First-principles data

a crystalline Zr3TaN4/HfO2 stack, interfacial oxygen 7 nm⁻² was studied in r2SCAN (remark: a learned potential made the glass), where its electrode work function (WF) after interface cleavage equals 5.229 eV.